Simulation summary

HISS+SOC predicts that OsOCl2 (Immm) has a calculated bandgap of 0.00 eV.

r2SCAN predicts that hexagonal Ti6HfAl (P-6m2, no. 187) (under biaxial strain of +1% in the (0001) plane) has a calculated bandgap of 0.00 eV.

DSH predicts that tetragonal PoAlGaSe4 (I-4, no. 82) has a calculated bandgap of 2.39 eV.

r2SCAN predicts that triclinic Au2SbAsS4 (P1, no. 1) (under biaxial strain of -1% in the (010) plane) has a calculated bandgap of 1.24 eV.

RS-DDH gives cubic germanium(IV) fluoride (GeF4) (I-43m, no. 217) a calculated bandgap of 12.13 eV.

LDA gives ScInAlN3 (P3m1) (-2.25% uniaxial strain along [1-100], other dimensions held) a calculated bandgap of 1.51 eV.

PBEsol predicts that Ni2CuAg5 (P2/m) has a calculated bandgap of 0.00 eV.

PBEsol predicts that Tl2AgBiCl6 (Fm-3m) has a calculated bandgap of 1.51 eV.

HSE06 predicts that Ruddlesden-Popper barium orthostannate (I4/mmm, no. 139) (ε = +1% along [001], all other strain components zero) has a calculated bandgap of 4.36 eV.

DD-PBE0 predicts that tetragonal AgIn5S4Se4 (P-42m, no. 111) has a calculated bandgap of 1.32 eV.

GW (G₀W₀@PBE) predicts that rhombohedral CaY2SnO6 (R3, no. 146) (+4.5% biaxial (10-10) strain at constant perpendicular cell length) has a calculated bandgap of 4.65 eV.

optB86b-vdW+U+SOC predicts that orthorhombic Eu2PdPtGe6 (Amm2, no. 38) has a calculated bandgap of 0.00 eV.

HSE06 gives rhombohedral Mg2Zn3Al (R-3m, no. 166) (under biaxial strain of -1.6% in the (0001) plane) a calculated bandgap of 0.00 eV.

HSE06 gives In2GaN3 (P-3m1) (+1.5% uniaxial strain along [0001], other dimensions held) a calculated bandgap of 1.35 eV.

evGW@r2SCAN predicts that rhombohedral KIrS2 (R3m, no. 160) (-1.5% uniaxial deformation along [0001]) has a calculated bandgap of 2.32 eV.

DD-r2SCANH predicts that monoclinic calcium metatantalate (CaTa2O6) (C2/m, no. 12) has a calculated bandgap of 7.10 eV. Experiment gives CaTa2O6 (phase not stated) a band gap of 4.0 eV.